DFT results

Formula & System & Method & Titanium–oxygen separation along the bond to the leaving group [angstrom] & Imaginary-mode frequency ν$_{i}$ (magnitude) [1/cm] \\
\hline
second transition structure along the aqueous reaction pathway for F⁻-mediated Ti–O scission in TiO$_{2}$ modeled as a Ti(OH)$_{3}$-OTi(OH)$_{3}$ cluster & no further explicit waters, etchant at 1 mol/L, a path on which the metal first binds the new group; at this point: Ti-O breaks & B3LYP-D4/C-PCM & 2.944 & 83 \\